With r²SCAN+rVV10, we obtain for CsFeS2 (space group Immm) an enthalpy of formation of -1.10 eV per atom.

Calculations on P2 Rb1 S7 V1 (space group C2, #5) with r²SCAN yield an enthalpy of formation of -0.77 eV per atom.